Simulation summary

Formula	System	Theory	Distance from Bi to Ga (the 4 nearest Ga) [Å]	Stretching force constant between Bi and Ga (the 4 nearest Ga) [eV/Å²]
AsGa	Bi_As, neutral	DFT (r2SCAN)	2.64	6.5